Computed values

Crystal  Case  Functional  Remark  avg. NN bond length at the Si atom [Å]  Magnitude of the Si off-centring from the lattice site [Å]  Average nearest-neighbor distance of the replaced atom in the undoped crystal [Å]
GaSb (F-43m) with a substitutional silicon concentration of 1.1×10²¹ cm⁻³ (6.25% of the antimony sublattice)  ordered array of neutral impurities with -43m local symmetry, at the pure host's r2SCAN+rVV10 lattice parameters  r²SCAN  not checked against measurements  2.425  0.00  2.643
BP (F-43m) with Si on 1.56% of the B sites (6.7×10²⁰ cm⁻³)  periodic array of neutral dopants, at the undoped r2SCAN lattice, site symmetry -43m  r²SCAN  not checked against measurements  2.162  0.00  1.964